| crystal | case | functional | remark | result |
|---|---|---|---|---|
| clean (110)-oriented RuAl surface | C atom (bonded to 3 H and N; one of 6 alike) of intact adsorbed SiH(NMe2)3, areal coverage of 1.00 per square nanometer | r2SCAN ΔSCF on r2SCAN+rVV10 geometries | not checked against measurements; at best metastable, as a reacted form is lower; the hole is probably overscreened in this small cell | ΔBE(C 1s) vs. C bonded to 3 H and N in SiH(NMe2)3(g) (adsorbate-free surface work function added) -0.35 eV |
| GaN(10-10) with NH2 on every surface Ga and H on every surface N, one per atom | reaction NH2* + N2H4 → NHNH2* + NH3 (surface group's replacement), surface cell area 0.99 nm² | r2SCAN+rVV10 | - | product-state bond length of the newly formed Ga–N bond 1.89 Å |
| the gas-phase dissociative electron attachment e⁻ + Se(NHMe)(NEtMe) → Se(NEtMe) + NHMe⁻ | - | PBE0-D3(BJ)//ωB97X-D3(BJ) | not checked against measurements | 0 K thermochemical threshold energy 1.65 eV |
| a-Ga-Zn-O (cation ratio Ga:Zn = 1:2) | Ga atom (bonded to 4 O at 1.82 to 1.89 Å) (the higher in coupling of 2 such), defect-free, melt-quenched sample 7 | r2SCAN meta-GGA | such values missed their lab check; a learned potential made the glass | C_Q(⁷¹Ga) 19.8 MHz; electric field gradient asymmetry parameter 0.80 |